When As on O's site in monoclinic HfO2 (P21/c) (on the O site with 4 Hf neighbours at a mean 2.20 Å, net spin 0 μB at charge +5 and 1 μB at charge +4, in a metastable form at charge +5) is calculated with DFT (r2SCAN) (remark: it has rearranged away from the named sites; one charge is never the lowest (negative U); an unsure charge correction), the configuration coordinate displacement ΔQ for the +5/+4 transition is 7.08 amu^½ Å and the maximum atomic displacement between charge states +5 and +4 is 0.56 angstrom.